crystal	symmetry	system	method	result
Ta$_{2}$Hf$_{2}$CN$_{3}$	P4mm	lattice parameters set to Hf$_{2}$Zr$_{2}$CN$_{3}$ values	DFT (r2SCAN)	density of states within about 0.2 eV of the Fermi level 0.343 states/eV per atom
ordered In0.2Sc0.2Al0.6N	R3m	in the InGaAl3N5 lattice	DFT (r2SCAN)	mean distance to the nearest neighbour 1.910 Å; mean distance from the Sc site to its 4 nearest neighbours 2.023 Å
PbSe$_{2}$	I4/mcm	-	M08-SO	calculated smallest direct gap 2.559 eV
BeO2	Pa-3	-	DFT (LDA)	calculated band gap 4.14 eV
PbTl$_{2}$Br$_{2}$I$_{2}$	C2/m	-	hybrid DFT (HSE06)	highest zone-centre vibration of the computed cell 114.7 cm⁻¹
RhRbSe$_{2}$	R-3m	-	MACE-MPA-0 (machine-learned potential)	volume 24.9 Å³/atom
ordered K$_{0.5}$Rb$_{0.5}$NaS	P4mm	-	SOGGA11	shear modulus (Hill average) 7.71 GPa; Young's modulus (Hill average) 19.82 GPa; elastic constant C11 32.35 GPa; elastic constant C12 1.47 GPa; elastic constant C13 12.10 GPa
RhBa$_{4}$AsBrCl	P2/m	-	r²SCAN+D3(BJ)	highest zone-centre vibration of the computed cell 155.8 cm⁻¹; energy of mixing from Ba4RhAsBr2 and Ba4RhAsCl2 in the P2/m structure -2.207 meV/atom
SnZnCu$_{2}$S$_{3}$Se	P1	-	r²SCAN+SOC	calculated band gap 0.37 eV
ordered Ba$_{0.5}$Sr$_{0.5}$ZnIn	P-3m1	-	hybrid DFT (HSE06)	elastic constant C33 48.67 GPa; elastic constant C44 19.44 GPa; Poisson's ratio (Hill average) 0.216; longitudinal speed of sound in a polycrystal 3.469 km/s; transverse speed of sound in a polycrystal 2.087 km/s; elastic Debye temperature 222.6 K
Th2NAsO	P3m1	+1.5% biaxial strain in the (0001) plane	PET-MAD-S 1.6 (machine-learned potential)	volume 20.1 Å³/atom
NaHSe	P2$_{1}$/m	-	rSCAN	mean electron mass 0.30 m_e